monoclinic ZrO2 in P21/c, Cl on O's site next to Ga on Zr's site, charge -1, spin 1/2, on the O site with 3 Zr at a mean 2.09 Å, about C1 symmetry, nucleus: Zr with 6 O at 2.12 to 2.29 Å and 1 Cl at 2.51 Å, with the most spin; PBEsol on HSE06 geometries (remark: hardly checked against measurements for such a metal; this charge is never the stable one; much of the isotropic part may be the PAW potential's error; the isotropic part is numerically unsure by about 3 MHz; the orbital term is left out, and may be large; the isotropic part lacks core polarization); a_iso(⁹¹Zr) 32.0 MHz